ordered Cd₀.₅Hg₀.₅S (R3m)
functional: GAM
theoretical bandgap energy: 0.38 eV

Zn₄Mg₂Se₄STe (P1)
functional: HSE06
theoretical bandgap energy: 2.78 eV